Within PBEsol, monoclinic LaYTaNbO8 (P2, #3) is found to have a lattice parameter a of 5.188 angstrom, a b-axis lattice constant of 5.547 angstrom, a cell parameter along the c axis of 5.374 angstrom, a volumetric mass density of 6.807 g/cm³, a mean nearest-neighbour (NN) spacing of 1.986 angstrom and an interaxial angle β in the conventional cell of 96.69 °.